{"compound": "hexagonal In4Se3S", "space_group": "P6_3mc", "method": "DFT-HSE06", "calculated band gap [eV]": 1.28}
{"compound": "monoclinic PtTe2F", "space_group": "C2/m", "method": "r²SCAN shifted to the HSE06 gap + spin-orbit coupling", "calculated onset above band gap [eV]": 0.11, "onset of direct absorption at 10 per μm [eV]": 1.06, "direct absorption at 589 nm [per μm]": 43, "efficiency of an ideal solar cell 0.5 μm thick by direct absorption [%]": 11.6}
{"compound": "K2TlScF6", "space_group": "R-3", "method": "DFT-r2SCAN", "electrons per atom (filled shells, K 3p)": 6.0, "band centre from the valence band top (filled shells, K 3p) [eV]": -10.98, "electrons per atom (filled shells, Tl 6s)": 1.9, "band centre from the valence band top (filled shells, Tl 6s) [eV]": -1.85, "electrons per atom (filled shells, Tl 6p)": 0.4, "band centre from the valence band top (filled shells, Tl 6p) [eV]": -2.86}
{"compound": "rhombohedral Sr3Zr2Nb2O12", "space_group": "R-3m", "method": "DFT-r2SCAN", "shear modulus [GPa]": 97.9, "Young's modulus [GPa]": 249, "Poisson ratio": 0.27, "density [g/cm³]": 5.13, "hydrostatic bulk modulus [GPa]": 180, "universal anisotropy index": 0.53}
{"compound": "tetragonal MgPtGa5", "space_group": "P4/mmm", "method": "DFT-r2SCAN", "resistivity times mean free path along worst axis [×10⁻¹⁶ Ω m²]": 11.9}
{"compound": "orthorhombic Li2UF5", "space_group": "Pmmn", "method": "r²SCAN+U", "magnetic moment [μB per atom]": 0.00}
{"compound": "monoclinic Sr6AsP2N", "space_group": "P2_1/c", "method": "r²SCAN+rVV10", "hole mass (normal to the ab plane) [m_e]": 1.7, "hole mass (along b) [m_e]": 2.4, "hole mass (along a) [m_e]": 3.2}
{"compound": "monoclinic Cu2InSe3", "space_group": "Cc", "method": "DFT-HSE06", "calculated band gap [eV]": 0.00}
{"compound": "rhombohedral K2TlLaBr6", "space_group": "R3", "method": "DFT-HSE06", "calculated least direct gap [eV]": 4.89, "calculated band gap with spin-orbit coupling [eV]": 4.48, "calculated least direct gap with spin-orbit coupling [eV]": 4.54}
{"compound": "monoclinic Tl3Mn2Br8", "space_group": "C2/m", "method": "DFT-HSE06", "calculated gap of one spin [eV]": 4.56}
{"compound": "C12H13IN2O4", "space_group": "P21", "method": "r²SCAN+rVV10 shifted to the HSE06 gap", "onset of direct absorption at 1 per μm [eV]": 3.93, "calculated onset above band gap [eV]": 0.39, "onset of direct absorption at 10 per μm [eV]": 4.13, "direct absorption at 589 nm [per μm]": 0.00, "efficiency of an ideal solar cell 0.5 μm thick by direct absorption [%]": 0.0}
{"compound": "Zr6CuAl", "space_group": "I4/mmm", "method": "DFT-r2SCAN", "interband ε2 (0.5 eV)": 64, "interband ε2 (0.75 eV)": 44, "interband ε2 (1 eV)": 34, "interband ε2 (1.25 eV)": 35, "interband ε2 (1.5 eV)": 32, "interband ε2 (2 eV)": 19}
{"compound": "triclinic dichlorodiammineplatinum(II) (Pt(NH3)2Cl2)", "space_group": "P-1", "method": "r²SCAN+rVV10", "mean Bader charge (Pt) [e]": 0.66, "mean Bader charge (N) [e]": -1.08, "mean Bader charge (H) [e]": 0.44, "mean Bader charge (Cl) [e]": -0.58}
{"compound": "CoSnF6·6H2O", "space_group": "P-1", "method": "r²SCAN+U+rVV10 shifted to the HSE06 gap", "refractive index at long wavelengths": 1.42, "electronic permittivity": 2.00, "refractive index at 589 nm": 1.42, "birefringence at long wavelengths": 0.024, "birefringence at 589 nm": 0.024, "Abbe number": 72}
{"compound": "monoclinic penkvilksite (Na2TiSi4O11·2H2O)", "method": "r²SCAN shifted to the HSE06 gap", "refractive index at long wavelengths": 1.62, "electronic permittivity": 2.61, "refractive index at 589 nm": 1.64, "birefringence at long wavelengths": 0.015, "birefringence at 589 nm": 0.018, "Abbe number": 41}
{"compound": "Mg3In5", "space_group": "I4/mmm", "method": "DFT-r2SCAN", "volume [Å³ per atom]": 23.5}
{"compound": "Zr4ZnAlC2", "space_group": "P-6m2", "method": "DFT-r2SCAN", "mean Bader charge (Zr) [e]": 1.59, "mean Bader charge (Zn) [e]": -1.03, "mean Bader charge (Al) [e]": -0.96, "mean Bader charge (C) [e]": -2.19}
{"compound": "tetragonal CaMn4Al8", "space_group": "I4/mmm", "method": "DFT-r2SCAN", "magnetic moment [μB per atom]": 0.00}
{"compound": "YNiCuGa2", "space_group": "I-4m2", "method": "DFT-r2SCAN", "plasma frequency [eV]": 5.86, "rms Fermi velocity [×10⁵ m/s]": 6.03, "resistivity times mean free path [×10⁻¹⁶ Ω m²]": 9.09, "lowest plasma frequency [eV]": 5.79, "highest plasma frequency [eV]": 6.01, "resistivity times mean free path along best axis [×10⁻¹⁶ Ω m²]": 8.77}
{"compound": "La8Ti", "space_group": "I4/mmm", "method": "DFT-r2SCAN", "magnetisation [T]": 0.028, "spin polarisation at Fermi level [%]": -15}
{"compound": "ZnInON", "space_group": "Pca21", "method": "r²SCAN shifted to the HSE06 gap", "refractive index at 589 nm (along a)": 2.41, "refractive index at 589 nm (along b)": 2.41, "refractive index at 589 nm (along c)": 2.46}
{"compound": "tetragonal Rh2Ir3", "space_group": "I4/mmm", "method": "DFT-r2SCAN", "mean interband ε2 from 800 to 2500 nm": 61}
{"compound": "tetragonal Y2CoRh", "space_group": "P4/mmm", "method": "DFT-r2SCAN", "electrons per atom (filled shells, Y 4d)": 2.1, "band centre from the Fermi level (filled shells, Y 4d) [eV]": -2.06, "electrons per atom (filled shells, Co 3d)": 7.8, "band centre from the Fermi level (filled shells, Co 3d) [eV]": -1.71, "electrons per atom (filled shells, Rh 4d)": 8.4, "band centre from the Fermi level (filled shells, Rh 4d) [eV]": -2.36}
{"compound": "orthorhombic Tl2ZnFeF6", "space_group": "Immm", "method": "r²SCAN+U", "formation energy [eV per atom]": -2.34}